Calculated properties

compound, symmetry, case, functional, result
TiMoSi2C4, P3m1, at 8 GPa, PET-OMat-S (machine-learned potential), cell volume per atom 11.4 Å^3/atom
BiAs₃S₆, P2₁/m, -, r²SCAN+D3(BJ), lattice parameter a 11.28 Å; cell length b 3.681 Å; unit-cell parameter c 11.50 Å; density ρ 4.596 g/cm^3; avg. NN distance r_NN 2.408 Å; cell angle beta (conventional cell) 108.8 °